crystal; method; remark; high-frequency relative permittivity ε∞ of the film normal to the interface
LaOBr(001) grown on RuO2(100); r²SCAN+rVV10; this method missed its lab check; 4.27
AlN(10-10) grown on Cu(100); r²SCAN+rVV10; this method missed its lab check; 4.20
P21 HfZrO4(001) on Fm-3m TaC(100); r²SCAN+rVV10; this method missed its lab check; 4.79
cubic C(110) grown on NiAl(110); r²SCAN+rVV10; this method missed its lab check; 5.88
CaF2(111) grown on NiSi2(111); r²SCAN+rVV10; this method missed its lab check; 2.21
Fd-3m MgAl2O4(100) on P4/mmm TiAl(110); r²SCAN+rVV10; this method missed its lab check; 2.94
TiO2(101) (I4_1/amd) grown on IrO2(100); r²SCAN+rVV10; "carriers leaked into the film; this method missed its lab check"; 5.95
P42/nmc HfO2(001), distorted by relaxation, on Fm-3m NbN(100); r²SCAN+rVV10; this method missed its lab check; 4.62